Calculated properties

| Compound | Space group | Case | Method | Remark | Result |
|---|---|---|---|---|---|
| WC-type MoN | - | - | r2SCAN meta-GGA | - | sum of the 0 K compliance matrix elements S11 and S12 1.53 1/TPa; compliance coefficient S13 (0 K) -0.48 1/TPa; compliance coefficient S33 (0 K) 1.66 1/TPa |
| YBi3S6 | P21/m, no. 11 | - | r²SCAN and r²SCAN+rVV10 | - | largest ω_LO among the polar modes 320 cm^-1 |
| BiS2 | P21, no. 4 | holes | r²SCAN + SOC | The undoped crystal's own electrons and holes change the coefficient by 10 μV/K or more up to 10¹⁸ per cm³ at 600 K and up to 10¹⁹ at 900 K, and the second set's often at heavier doping and lower temperature too. Those values, of which some even have their sign reversed, hang on the gap, and on giving electrons and holes the same relaxation time. r2SCAN usually makes a gap too narrow. HSE06 gives these bands a gap of 0.96 eV | peak thermoelectric power factor per relaxation time at 300 K 21 ×10¹⁰ W/(m K² s); peak thermoelectric power factor per relaxation time at 600 K 37 ×10¹⁰ W/(m K² s); peak thermoelectric power factor per relaxation time at 900 K 42 ×10¹⁰ W/(m K² s) |
| Ti3Al2O | P4132, no. 213 | - | r2SCAN meta-GGA | - | superconducting Tc (mu* = 0.10) 0.37 K; superconducting Tc (mu* = 0.16) 0.00 K |